Computed values

Task: estimate the r2SCAN+rVV10 result for tetragonal Ca$_8$Sb$_5$S [I$\bar{4}$, #82].
Answer: occupation n_5s per Sb atom 1.8, Sb 5s-band center vs. E$_F$ (occupied states) -8.29 eV, occupation n_5p per Sb atom 4.8, Sb 5p-band center vs. E$_F$ (occupied states) -1.34 eV, occupation n_3p per S atom 5.4 and S 3p-band center vs. E$_F$ (occupied states) -3.01 eV